We ran PET-OMat-S (machine-learned potential) on Sc2Ni2Sn (Cmmm) and found that its formation energy per atom is -0.61 eV per atom.

When wurtzite SiGe (P63mc) (at 4 GPa) is calculated with Tersoff (force field), the V/N is 20.4 Å³/atom.

We ran RPA@r2SCAN on KTaSe2 (P-6m2) and found that its formation energy per atom is -1.07 eV per atom.

We ran DFT-PBEsol on ordered Ta2.5Nb0.5Rh (P-4m2) and found that its formation energy per atom is -0.32 eV per atom.